DFT results

formula & theory & remark & result \\
\hline
Al0.6Ca0.4O1.3 glass & r²SCAN+rVV10 & a learned potential made the glass & material density 2.917 g cm⁻³; E 91.669 GPa; average coordination number of the cations 4.873; mean bond length 2.075 Å; formation energy -3.269 eV atom⁻¹ \\
amorphous Ge39Se40Te21 & r²SCAN+rVV10 & a learned potential made the glass & c_v (harmonic, 500 K) 0.283 kJ/(kg K); c_v (harmonic, 600 K) 0.284 kJ/(kg K) \\